Calculated properties

[r²SCAN] Cu2ZnGa2Se4S in Cm, No. 8: mass density = 5.287 g/cm^3, mean nearest-neighbour distance = 2.359 Å, cell parameter a = 20.39 Å, unit cell dimension b = 3.899 Å, unit-cell parameter c = 5.585 Å, ∠(a, c) of the conventional cell = 105.8 deg